DFT results

orthorhombic K4Cu2AsSb [Amm2], -3% uniaxial strain along [100] / LDA / hole mass (harmonic mean over directions) 1.442 m_e